Simulation summary

Rh5Zr3 (space group Cmcm, orthorhombic), r²SCAN geometry, b < c < a setting
functional: GGA-PBEsol
a-axis ρ₀λ figure of merit in the constant-mean-free-path approximation: 22.3 ×10⁻¹⁶ Ω m²
ρλ along the b axis at constant λ: 26.5 ×10⁻¹⁶ Ω m²
ρ₀λ product along c (constant mean free path approximation): 27.4 ×10⁻¹⁶ Ω m²
ratio λ/⟨σ⟩ of mean free path to direction-averaged conductivity (constant λ): 25.2 ×10⁻¹⁶ Ω m²

gaseous Y(NH2)3, name: triamidoyttrium
functional: ωB97M-V//ωB97X-D3(BJ)
N 2p contribution to the orbital from which the electron is removed in vertical ionisation: 98 %
RMS radius of the vertically ionized orbital: 2.4 angstrom

the gas-phase dissociative ionization e⁻ + GeHFCl2 → GeFCl2 + H⁺ + 2 e⁻
functional: ωB97M-V//ωB97X-D3(BJ)
remark: not checked against measurements
E_th (thermochemical, 0 K): 16.82 eV

gaseous Ir(iPr-amd)(CO)⁻, doublet, anion of: carbonyl(N,N'-diisopropylacetamidinato)iridium
functional: ωB97X-D3(BJ)
zero-point vibrational energy: 6.862 eV

Si(110), with one H on each top Si atom, etch step (*Si)(*SiH)2SiF + HF(g) → (*SiH)2SiF2 + *SiH (HF breaking the Si-Si back bond), 1.25 nm² cell
functional: r2SCAN+rVV10
remark: not checked against measurements
initial-state adsorption energy E_ad (negative for binding): -0.30 eV
reaction energy from separated reactants to product: -1.01 eV

(0001) surface of wurtzite CoO bearing 5.7 bridging OH groups per square nanometre, representing cobalt native oxide, reaction O-H* + HfCl4 → O-HfCl3* + HCl at a full inhibitor layer of acetylacetone (enol) (bound by Hacac + OH* → C5H7O2* + H2O; 2.8 per nm²), less one molecule per cell,, 1.40 nm² surface unit cell
functional: r2SCAN+rVV10
remark: not checked against measurements; from a constrained structure, not a true saddle; the products lie above the transition state
increase in TS energy caused by the inhibitor, relative to the uninhibited surface, each at its best site: 0.18 eV

gaseous GeFI, name: fluoroiodogermylene
functional: r2SCAN-D4//ωB97X-D3(BJ)
remark: not checked against measurements; probably a little low, as the bonds to iodine come out too short
electron affinity (vertical): 1.24 eV
vertical electron detachment energy of the anion: 1.60 eV

CH3C(CH2)(CH3)N* → CH3C(CH2)CH3* + N* on Mo(321)
functional: optB88-vdW//rev-vdW-DF2
remark: the same calculation in rev-vdW-DF2 missed its lab check
activation energy from the adsorbed reactant: 0.90 eV

an extra Mo atom in amorphous HfSiO4, charge +4, Fermi level at mid-gap, mean over cells' lowest sites
functional: r²SCAN
remark: not checked against measurements; a learned potential made the glass
solution energy referenced to bulk Mo: 3.57 eV
dissolution energy with respect to a free Mo atom: -2.04 eV

MoSi2 (space group I4/mmm, tetragonal), substrate-free layer, 0.68 nm thick, parallel to the (110) plane, 3 atomic layers thick, top surface covered by an ordered chlorine overlayer at 5.6 atoms nm⁻²
functional: PBEsol on rescaled r2SCAN geometries
remark: not checked against measurements
chlorine adsorption energy ΔE_ads per adatom (referenced to ½ Cl2, negative if favorable, without zero-point correction): -1.93 eV

(0001) face of beta-Si3N4 carrying 6.0 NH2 and 6.0 NH groups per square nanometer, etch step (*N)2(*NH)Si(OCH3) + HF(g) + H2O(g) → (*N)2(*NH)SiF + CH3OH(g) + H2O(g) (HF replacing OCH3, with H2O as the proton's relay), 1.50 nm² supercell
functional: r2SCAN+rVV10
remark: so low a frequency is only rough
lower bound for the imaginary wavenumber at the transition state: 127 cm-1

O-substituted wurtzite GaN (anion-site fraction 12.5%) with compensating cation vacancies (cation-site fraction 4.17%), unstrained Ga46N42O6 supercell
functional: GGA-PBEsol
remark: the same calculation in HSE06 missed its lab check
calculated band gap (counting any defect levels): 1.25 eV